DFT results

We ran r2SCAN ΔSCF on a Si vacancy in quartz (silica) (space group P3_221) (charge 0, atom: O with 2 O at 1.45 to 1.46 Å, part of the defect) (remark: such values missed their lab check) and found that its initial-state part of the O 1s shift (relative to the perfect crystal) is 3.68 eV.